Computed values

Within DFT (r2SCAN), B2 ZnAu (space group Pm3̄m) (remark: not checked against measurements; the lattice has imaginary phonons at 295 K in one or more functionals) is found to have a Drude plasma frequency squared, (ħω_p,D)² of 93.3 eV². the gas-phase dissociative ionization e⁻ + CrI → Cr⁺ + I + 2 e⁻ was studied in PBE0-D3(BJ)//ωB97X-D3(BJ) (remark: not checked against measurements; includes a large, rough spin-orbit shift), where its thermochemical onset at 0 K equals 9.67 eV. Within LAK on r2SCAN geometries, a Ga atom (bonded to 4 O at 1.81 to 1.84 Å) in amorphous In-Ga-Zn oxide (In:Ga:Zn = 1:1:4) (defect-free, quenched sample 4) (remark: such values missed their lab check; a learned potential made the glass) is found to have a ⁷¹Ga quadrupole coupling C_Q (eQV_zz/h) of -11.1 MHz. Within r2SCAN+rVV10, one NH3 molecule in BPSG oxide with atomic ratios B/Si = 3/14 and P/Si = 2/14 (simulation cell Si₂₈B₆P₄O₇₅) (most stable site in a single supercell, center 2.17 Å from the nearest unperturbed host atom, shortest guest–host distance d(N–B) = 1.67 Å) (remark: not checked against measurements; the glass is a bond-switching model) is found to have a solution energy (relative to the free gas, negative if bound) of -1.04 eV and a ZPE term in the dissolution energy of 0.17 eV. gaseous IrO2Br2⁺ (singlet, cation of: dibromodioxoiridium) was studied in ωB97M-V//ωB97X-D3(BJ), where its relative electronic energy of the triplet (singlet = 0) equals 0.45 eV. Within PW6B95-D3(BJ)//ωB97X-D3(BJ), the gas-phase reaction Al(CH3)3 + Si(NH2)4 → Al(CH3)2(NH2) + Si(CH3)(NH2)3 (second reactant: a molecular model of an amino group; surface modeled: silicon nitride) (remark: not checked against measurements) is found to have an activation enthalpy ΔH‡ at 298 K for the singlet pathway from isolated reactants of 23.4 kJ/mol. Within DFT (r2SCAN), a Ga atom (bonded to 5 O; 2.44 Å from the defect) at interstitial H (charge -1; as a hydroxyl; nearest metals Ga at 2.4 Å, Ga at 2.4 Å, Ga at 2.5 Å, In at 2.7 Å and In at 2.9 Å) in a-InGaZnO (In:Ga:Zn = 1:4:1) (remark: such values missed their lab check; a learned potential made the glass; metals trap two of the electrons, and in HSE06 such forms are almost never as stable as charge +1; includes a lasting rearrangement of the glass) is found to have a ⁷¹Ga quadrupole coupling C_Q (eQV_zz/h) of 22.6 MHz and an electric field gradient asymmetry parameter of 0.76. Within PBEsol on HSE06 geometries, a Cu atom occupying a Si lattice site in sinoite (disilicon dinitride oxide) (charge -2, spin 1/2, about C1 symmetry, nucleus: Cu with 1 O at 1.85 Å and 3 N at 1.89 to 2.02 Å, part of the defect and with the most spin) is found to have a N↑ − N↓ in the atom's Voronoi cell of 0.581 electrons. Within LAK ΔSCF on r2SCAN geometries, an O atom (neighbours Zn at 1.95 Å (which has 4 O), Ga at 1.96 Å (4 O), In at 2.11 Å (5 O), In at 2.26 Å (6 O); 2.46 Å from the defect) at interstitial H (charge -1; as H on metal; nearest metals Ga at 1.6 Å, Ga at 1.8 Å, Ga at 2.6 Å, Zn at 2.7 Å and Zn at 3.4 Å) in amorphous InGaZnO4 of low density (5.24 g/cm³) (remark: not checked against measurements; a learned potential made the glass; usually not the lowest form at this charge; without the cell's charged background, about 0.2 eV higher per unit of positive charge) is found to have an O 1s core-level shift (CLS) from the mean O binding energy in the pristine film of -0.38 eV. Within ωB97M-V/SMD//B3LYP-D4, Si–O bond cleavage in Si(OH)₂F-OSiH₃ (SiO₂ cluster model) by two HF molecules in aqueous solution (associative mechanism, 3 additional explicit waters, preformed etchant complex at 1 mol/L) (remark: this method missed its lab check) is found to have a Gibbs free energy of the product complex relative to the separated reactants at 25 °C of 4.0 kJ/mol. the gas-phase dissociative electron attachment e⁻ + ZnMe(NHMe) → Zn(NHMe) + CH3⁻ was studied in ωB97M-V//ωB97X-D3(BJ) (remark: not checked against measurements), where its thermochemical onset at 0 K equals 3.23 eV. An N atom (in C6H17N3Sn; bonded to 2 C and Sn; accepting an H bond from O; one of 3 alike) of the adsorbed product of the step O-Sn(NMe2)3* + H → O-Sn(NMe2)2(NMeCH2)* + H2 (earlier: Sn(NMe2)4 binds at O-H and loses NMe2 as HNMe2) on α-cristobalite SiO₂ (101) with silanol number αOH = 4.9 nm⁻² (single silanols) (surface coverage 0.61 nm⁻²) was studied in r2SCAN ΔSCF on r2SCAN+rVV10 geometries (remark: not checked against measurements; the product may have lower forms; less sure, as electrons probably drifted into a level that the hole pulls down), where its N 1s core-electron binding energy shift (ΔCEBE) relative to N attached to 2 C and one Sn in gaseous Sn(N(CH3)2)4 equals 0.99 eV and its final-state (screening) part of the N 1s shift (relative to N bonded to 2 C and Sn in gaseous Sn(NMe2)4) equals -0.70 eV. Within rev-vdW-DF2, surface-bound NH₂ on the Al-terminated (001) plane of theta-phase CuAl₂ (simulation cell of 1.46 nm² in the surface plane) (remark: the surface itself rearranges; at best metastable in rev-vdW-DF2; lies above a mixture of thinner and denser layers in rev-vdW-DF2; may be far too high, as forms that rebuild the surface were set aside) is found to have a work function at an adsorbate density of 12.3 nm⁻² of 2.45 eV, an average Bader charge per adsorbate at a coverage of 12.3 nm⁻² of -0.85 e, a work function at an adsorbate density of 13.7 nm⁻² of 2.42 eV and an average Bader charge per adsorbate at a coverage of 13.7 nm⁻² of -0.86 e. Within RPBE ΔSCF on r2SCAN+rVV10 geometries, a C atom (bonded to 2 H and 2 C; one of 2 alike) of intact adsorbed tricarbonyl(1,3-cyclohexadiene)ruthenium on clean Cu(111) (surface coverage 1.14 nm⁻²) (remark: not checked against measurements; at best metastable, as a reacted form is lower; the hole is probably overscreened in this small cell; a charge-transfer final state, so the main line may lie higher) is found to have a core-level C 1s binding-energy shift (relative to C bonded to 2 H and 2 C in gaseous Ru(chd)(CO)3, after adding the adsorbate-free surface's work function) of -0.58 eV. OH⁻ attack on a GeF₃-SiH₃ cluster representing SiGe with Ge–Si bond rupture in aqueous medium (explicit solvation by 3 further H2O, 1 mol dm⁻³ etchant, by an associative mechanism) was studied in ωB97M-V/SMD//B3LYP-D4 (remark: this method missed its lab check), where its G(reactant complex) − G(separated reactants) at 25 °C equals 33.5 kJ/mol, its free energy ΔG of the reaction intermediate referenced to infinitely separated reactants (adduct, 25 °C) equals -70.7 kJ/mol, its Gibbs energy of the second transition state relative to the separated reactants (Ge-O forms, Ge-Si breaks and H transfer, 25 °C) equals 83.5 kJ/mol and its Gibbs free energy of the product complex relative to the separated reactants at 25 °C equals -98.4 kJ/mol. Within ωB97X-D3(BJ), gaseous WH2⁺ (sextet, rearranged, cation of: tungsten dihydride) is found to have a shortest tungsten–hydrogen distance of 1.934 Å and an angle H-W-H of 24 °. Within r2SCAN on r2SCAN+rVV10 geometries, a surface Ru atom (bonded to 6 Al and 4 Ru, and to O of the adsorbate; level with the adsorbate-free surface's top heavy atom; one of 4 alike) beside reacted O3 (split into 3 × O (on Al and Ru)) on pristine RuAl(110) (surface coverage 1.00 nm⁻²) (remark: other products may be lower) is found to have a net Bader charge of the ruthenium atom in the ground state of -1.32 e, an atoms-in-molecules (AIM) charge on Ru with the core vacancy present and its charge counted of -1.24 e and a difference between the highest and lowest initial-state Ru 3d5/2 shifts of like atoms of 0.12 eV. the elementary step C₂H₅* + O* → C₂H₄* + OH* on Pt(111) was studied in rev-vdW-DF2 (remark: not checked against measurements), where its reaction energy for separately adsorbed reactants and products equals -0.26 eV. An O atom (neighbours Zn at 1.91 Å (which has 3 O), Zn at 2.01 Å (4 O), Zn at 2.08 Å (4 O), Zn at 2.11 Å (4 O), Zn at 2.47 Å (5 O)) in amorphous In-Zn oxide (In:Zn = 1:3) (defect-free, quenched sample 3, 1 eV broadening, energy scale calibrated to ZnO's measured peak) was studied in LAK with a full core hole on r2SCAN geometries (remark: such values missed their lab check; a learned potential made the glass), where its O K-edge absorption onset at a cross section of 0.25 Mb equals 531.74 eV, its E_centroid (O K-edge XAS, 528–548 eV) equals 538.44 eV, its X-ray absorption peak energy Ep (O K edge, 1st of 3 peaks) equals 533.4 eV, its O K-edge absorption peak energy (2nd of 3 peaks) equals 543.1 eV and its O K-edge XANES peak position (peak 3 of 3) equals 547.2 eV. Tetrakis(dimethylamido)zirconium adsorbed on a full inhibitor layer of butanethiol (bound by BuSH → C4H9* + S* + ½ H2; 2.7 per nm²), less one molecule per cell, on bare W(110) (1.48 nm² cell, gas at 10 Pa) was studied in transition-state theory on rev-vdW-DF2//r2SCAN+rVV10 (remark: not checked against measurements; its electronic state is in doubt; with estimated vibrations), where its log10 of the equilibrium site occupancy (fraction of sites) by the intact molecule at 250 °C, neglecting reactions equals -6.8. Within scalar-relativistic CCSD(T), a two-atom system of uncharged B and Co in free space (lowest electronic state found, relative to the separated-atom limit) (remark: not checked against measurements) is found to have an interatomic potential energy U(r) at r = 1.4 Å of -1.200 eV. Within r2SCAN+rVV10, N₂ on the 2×1 Si(100) surface, each dimer half NH₂- and half H-terminated, with the NH₂ ends all on one side of the row (molecular adsorption, coverage 0.85 nm⁻²) is found to have a surface deformation energy of 0.00 eV, a molecular deformation energy on adsorption of 0.00 eV, an interaction energy of the strained adsorbate and surface in the distortion/interaction analysis of -0.10 eV, a change in nonlocal dispersion energy on adsorption of -0.07 eV, an adsorption-induced change in zero-point energy of 0.02 eV and a maximum adsorbate vibrational wavenumber (harmonic approximation) of 2427 cm-1. CH₃NH₂(ads) → CH₃NH(ads) + H(ads) on ε-TaN(101̄1) (N termination) was studied in RPBE//rev-vdW-DF2 (remark: not checked against measurements), where its reaction energy for separately adsorbed reactants and products equals -0.92 eV. Within RPBE, a 6-atom Zn cluster on bare TiN(111), ending in Ti (unreacted with the surface) (remark: the same calculation in r2SCAN+rVV10 missed its lab check; a larger cell may hold a lower, longer shape; the slab's magnetism may be an artefact) is found to have an energy of the heaped or upright form less the flat-lying form of 0.71 eV.